Computed values

Compound	Space group	System	measured	Functional	Remark	Result
(301) MgLiKSiS<sub>4</sub> surface	#82	-	-	r2SCAN+rVV10	-	surface energy 0.60 J/m2
MoB (molybdenum boride)	#62	(210) surface	-	r²SCAN	-	surface energy 2.49 J/m2
Sn<sub>19</sub>Zn<sub>3</sub>CdSr<sub>3</sub>Ba	#160	-	-	HSE06	-	computed band gap 0.12 eV
AuAgSiSe<sub>3</sub>	#9	-	-	r²SCAN	-	bulk modulus 21 GPa
MgCdGe2P4	I-4	-	-	HSE06	-	computed band gap 2.18 eV
BaW6O12	R-3	temperature: 300, grain: 50, mass of: Ba, mass: 24.0	-	Boltzmann equation in r2SCAN, with Ba's mass set to 24	-	share of the lattice thermal conductivity that is tunnelling between modes at 300 K by the Boltzmann equation in r2SCAN, with one element's mass changed 3.44 %; share of the heat-carrying phonons' scattering that is by four-phonon collisions at 300 K by the Boltzmann equation in r2SCAN, with one element's mass changed 3.3 %; free path beyond which half of the heat is carried at 300 K by the Boltzmann equation in r2SCAN, with one element's mass changed 85.8 nm; lattice thermal conductivity along a at 300 K by the Boltzmann equation in r2SCAN, with one element's mass changed 5.11 W/(m K); lattice thermal conductivity along b at 300 K by the Boltzmann equation in r2SCAN, with one element's mass changed 5.11 W/(m K); lattice thermal conductivity along c at 300 K by the Boltzmann equation in r2SCAN, with one element's mass changed 7.88 W/(m K)
MgAl3SiP5	C222	(501) surface	-	r2SCAN+rVV10	-	surface energy 1.12 J/m2
MgCr2O4	Fd-3m	(100) surface	-	r2SCAN+U	-	surface energy 1.63 J/m2
LaOI	P4/nmm	temperature: 300	-	Boltzmann equation in PET-MAD, on a structure that the potential relaxed and DFT didn't	-	mean lattice thermal conductivity at 300 K by the Boltzmann equation in a learned potential 4.01 W/(m K); lattice thermal conductivity in its best direction at 300 K by the Boltzmann equation in a learned potential 5.66 W/(m K); lattice thermal conductivity in its worst direction at 300 K by the Boltzmann equation in a learned potential 0.71 W/(m K); ratio of the best direction's lattice thermal conductivity to the worst's at 300 K by the Boltzmann equation in a learned potential 7.93; mean lattice thermal conductivity with one isotope of each element at 300 K by the Boltzmann equation in a learned potential 4.01 W/(m K); mean width of the phonons, as a share of their frequency, at 300 K by the Boltzmann equation in a learned potential 1.80 %
K<sub>2</sub>Cu<sub>2</sub>TiS<sub>4</sub> (potassium copper titanium sulfide)	#132	-	-	TASK	-	computed excess of the least direct gap over the band gap in TASK 0.11 eV
aragonite CaCO<sub>3</sub>	-	temperature: 300	thermal conductivity = 2.23 W/(m K) (aragonite, polycrystal, 298 K, average over crystal orientations)	Boltzmann equation in r2SCAN	-	mean lattice thermal conductivity in r2SCAN at 300 K 2.48 W/(m K); lattice thermal conductivity in its worst direction at 300 K by the Boltzmann equation in r2SCAN 2.40 W/(m K); ratio of the best direction's lattice thermal conductivity to the worst's at 300 K by the Boltzmann equation in r2SCAN 1.06; mean width of the phonons, as a share of their frequency, at 300 K by the Boltzmann equation in r2SCAN 5.00 %; share of the lattice thermal conductivity that is tunnelling between modes at 300 K by the Boltzmann equation in r2SCAN 20.00 %
Rb3KBa4Ti4Nb4O24	P3m1	-	-	r²SCAN	without LO-TO splitting	highest zone-center phonon 856 cm-1
TiVB<sub>2</sub> (titanium vanadium boride)	#51	-	-	PBEsol	-	bulk modulus 251 GPa
TaLiOF<sub>4</sub>	#85	-	-	r2SCANh	-	electronic permittivity 2.45; lowest optical vibration at Γ 49 cm⁻¹; highest vibration at Γ, with the longitudinal shift 936 cm⁻¹
Sc<sub>6</sub>ZrN<sub>7</sub> (scandium zirconium nitride)	#166	-	-	r²SCAN	-	resistivity at 300 K of a square wire 8 nm wide in r2SCAN 49.8 μΩ cm
V5NiSi2	P-4m2	-	-	r²SCAN	-	largest atomic moment 0.42 μB; magnetisation 0.13 T; size of the spin polarisation at Fermi level 9 %; lead of parallel spins over the best other order 9.1 meV per magnetic atom
aleksite (Bi<sub>2</sub>PbTe<sub>2</sub>S<sub>2</sub>)	#166	(0001) surface	-	r2SCAN+rVV10	-	ionization potential 5.68 eV
pyrite-type CdSe<sub>2</sub>	-	temperature: 600, bands: hse06, carriers: electrons, doping: 19	-	perturbation theory (r2SCAN)	-	electronic permittivity, as AMSET was given it 8.9
Te7S2	C2	(100) surface	-	r2SCAN+rVV10	-	ionization potential 5.19 eV
(101) Te<sub>8</sub>S surface	#5	-	-	r²SCAN	-	surface energy 0.09 J/m2
ZnGa2SiAs4	I-42m	-	-	r2SCANh	-	static dielectric constant 12.3
Bi2(SeO3)2(SeO4)	C2/c	-	-	a calculation of effective masses (r2SCAN on HSE06's structure, without spin-orbit coupling)	-	holes' distance to the next band at their edge 0.09 eV
Be<sub>3</sub>WN<sub>4</sub> (beryllium tungsten nitride)	#215	(211) surface	-	r²SCAN	may be polar	surface energy 2.55 J/m2
(110) ZnPo surface	#216	-	-	r2SCAN+rVV10	-	surface energy 0.36 J/m2
HgIn<sub>2</sub>Te<sub>4</sub> (mercury indium telluride)	#146	temperature: 300	-	r2SCAN+rVV10	-	lattice thermal conductivity in its best direction at 300 K by the Boltzmann equation in r2SCAN 0.89 W/(m K); mean lattice thermal conductivity with one isotope of each element at 300 K by the Boltzmann equation in r2SCAN 0.83 W/(m K); share of the heat-carrying phonons' scattering that is by four-phonon collisions at 300 K by the Boltzmann equation in r2SCAN 14.9 %; free path beyond which half of the heat is carried at 300 K by the Boltzmann equation in r2SCAN 69.9 nm; lattice thermal conductivity along a at 300 K by the Boltzmann equation in r2SCAN 0.81 W/(m K); lattice thermal conductivity along b at 300 K by the Boltzmann equation in r2SCAN 0.81 W/(m K)
CsTeO2F	Cm	-	-	r2SCAN+rVV10	-	computed band gap 2.50 eV
NiGeS	#29	-	-	r2SCAN+rVV10	-	volume 14.6 Å³/atom
YO	Fm-3m	-	-	PBEsol	-	volume 13.5 Å³/atom
Y<sub>6</sub>Al<sub>2</sub>O (yttrium aluminum oxide)	#225	-	-	r²SCAN	-	formation energy -0.86 eV/atom
HgAsP	#33	-	-	r2SCAN+rVV10	-	bulk modulus 55 GPa
LaBO3	Pnma	temperature: 300, grain: 20	-	Boltzmann equation in PET-MAD, on a structure that the potential relaxed and DFT didn't	-	share of the lattice thermal conductivity that is tunnelling between modes at 300 K by the Boltzmann equation in a learned potential 9.70 %; share of the heat-carrying phonons' scattering that is by four-phonon collisions at 300 K by the Boltzmann equation in a learned potential 5.9 %; free path beyond which half of the heat is carried at 300 K by the Boltzmann equation in a learned potential 13.2 nm; lattice thermal conductivity along a at 300 K by the Boltzmann equation in a learned potential 3.06 W/(m K); lattice thermal conductivity along b at 300 K by the Boltzmann equation in a learned potential 3.36 W/(m K); lattice thermal conductivity along c at 300 K by the Boltzmann equation in a learned potential 3.64 W/(m K)
ErBO3	P-1	(11-1) surface	-	r²SCAN	-	surface energy 1.16 J/m2